DFT results

Task: estimate the WC result for a neutral Sc-on-Bi antisite (Sc_Bi) in Ba4ScBi3O12 in Im-3m (vs. pure elements, 40 atoms/cell) (remark: doubtful: it includes the strain energy of another functional's geometry).
Answer: formation energy -6.6 eV

Q: What does PBEsol+D3 give for a neutral Cd-on-Mg antisite (Cd_Mg) (site 2 of 2) in Mg2CdZn3S6 in Cm (vs. pure elements, 24 atoms/cell) (remark: doubtful: it includes the strain energy of another functional's geometry)?
A: The formation energy is 1.6 eV.

Task: estimate the DFT (r2SCAN) result for a neutral La-on-Al antisite in La6Al2O in Fm-3m (36-atom cell, from the pure elements).
Answer: formation energy 1.8 eV

Q: What does TM give for a neutral S-on-Pt antisite (S_Pt) in PtSbS in P213 (vs. pure elements, 24 atoms/cell) (remark: doubtful: it includes the strain energy of another functional's geometry)?
A: The formation energy is 1.6 eV.

Q: What does SevenNet-0 (machine-learned potential) give for a neutral H interstitial defect (H_i) in TaRuRh2 in P4/mmm (vs. pure elements, 32 atoms/cell)?
A: The formation energy is 0.6 eV.

Q: What does DFT (r2SCAN) give for a neutral Pd vacancy (site 2 of 3) in Ba2Pd4InSn3 in P-4m2 (30-atom cell, from the pure elements)?
A: The formation energy is 1.2 eV.

Task: estimate the DFT (PBEsol) result for a neutral native Nb interstitial (Nb_i) in ordered Ta0.5Nb0.5P in Pc (vs. pure elements, 32 atoms/cell) (remark: doubtful: a label or description may not fit the structure that was computed).
Answer: formation energy 7.0 eV

Task: estimate the PET-OMat-S (machine-learned potential) result for a neutral Ni-on-Pd antisite (Ni_Pd) in VPdNi6 in P4/mmm (vs. pure elements, 32 atoms/cell).
Answer: formation energy 0.0 eV

Q: What does BEEF-vdW give for a neutral Y vacancy (V_Y) in Y2Pt9Ag in P4/mmm (vs. pure elements, 24 atoms/cell) (remark: doubtful: it includes the strain energy of another functional's geometry)?
A: The formation energy is 4.9 eV.

Q: What does DFT (r2SCAN) give for a neutral Sc vacancy (Vac_Sc) in ScZnVO4 in Imma (vs. pure elements, 28 atoms/cell)?
A: The formation energy is 6.5 eV.

Task: estimate the r2SCAN+rVV10 result for a neutral Hf vacancy (site 2 of 4) in VHf4TaC6 in P1 (36-atom cell, from the pure elements).
Answer: formation energy 7.6 eV

Q: What does DFT (r2SCAN) give for a neutral Zr vacancy (V_Zr) (6-fold site) in Zr4ZnN3 in P63/mmc (vs. pure elements, 48 atoms/cell)?
A: The formation energy is 3.8 eV.

Task: estimate the DFT (r2SCAN) result for a neutral C vacancy (V_C) (site 1 of 5) in Hf6TiC5N2 in Cm (vs. pure elements, 42 atoms/cell).
Answer: formation energy 1.6 eV

Q: What does DFT (r2SCAN) give for a neutral Bi vacancy in PbBiVO5 in P-1 (32-atom cell, from the pure elements)?
A: The formation energy is 6.0 eV.

Q: What does BLYP+D3 give for a neutral Cl vacancy in Rb2GeCl4Br2 in I4/mmm (36-atom cell, from the pure elements) (remark: doubtful: it includes the strain energy of another functional's geometry)?
A: The formation energy is 1.6 eV.

Q: What does SCAN+rVV10 give for a neutral In vacancy (V_In) (site 4 of 6) in In6P5Sb in P3m1 (vs. pure elements, 36 atoms/cell) (remark: doubtful: it includes the strain energy of another functional's geometry)?
A: The formation energy is 4.3 eV.

Task: estimate the DFT (PBEsol) result for a neutral S interstitial in HfGaS in P4/nmm (48-atom cell, from the pure elements).
Answer: formation energy 1.3 eV

Q: What does N12 give for a neutral F interstitial defect (F_i) in CuCo2O4 in Fd-3m (vs. pure elements, 28 atoms/cell) (remark: doubtful: it includes the strain energy of another functional's geometry)?
A: The formation energy is 0.5 eV.

Task: estimate the DFT (LDA) result for a neutral Co-on-Si antisite in TiCoSi in P4/nmm (24-atom cell, from the pure elements) (remark: doubtful: it includes the strain energy of another functional's geometry).
Answer: formation energy 2.4 eV

Task: estimate the vdW-DF2 result for a neutral In vacancy (V_In) in In3Ga4As7 in R3 (vs. pure elements, 28 atoms/cell) (remark: doubtful: it includes the strain energy of another functional's geometry).
Answer: formation energy 1.5 eV

Q: What does DFT (r2SCAN) give for a neutral Pd vacancy (V_Pd) in Ca2PtPdSn4 in Amm2 (vs. pure elements, 32 atoms/cell)?
A: The formation energy is 1.9 eV.

Q: What does DFT (r2SCAN) give for a neutral O vacancy (next to 3 Mg and 1 Sn) in Mg4SnSiO8 in C2/m (28-atom cell, from the pure elements)?
A: The formation energy is 4.8 eV.

Task: estimate the r2SCAN+SOC result for a neutral Ir-on-La antisite (site 3 of 3) in La7Ir3 in P63mc (40-atom cell, La-rich) (remark: doubtful: it includes the strain energy of another functional's geometry).
Answer: formation energy 2.9 eV

Task: estimate the DFT (r2SCAN) result for a neutral Li vacancy in LiSr2RuO6 in Fm-3m (40-atom cell, from the pure elements).
Answer: formation energy 5.0 eV